We ran rev-vdW-DF2//r2SCAN+rVV10 on the reaction O-Sn(NMe2)3* + H2 → O-SnH(NMe2)2* + HNMe2 (co-reactant's ligand exchange; following O-H* + Sn(NMe2)4 → O-Sn(NMe2)3* + HNMe2; the grafted Sn is bonded to one O of the surface) on α-cristobalite SiO2(101) with 4.9 single silanols per nm² (1.63 nm² cell) (remark: not checked against measurements) and found that its adsorption energy before reaction (negative if bound) is -0.10 eV, its reaction energy (from the separated reactants to the separated products) is 0.01 eV, its reaction energy (from the separated reactants to the adsorbed products, before desorption) is -0.56 eV and its desorption energy of the gaseous product is 0.56 eV.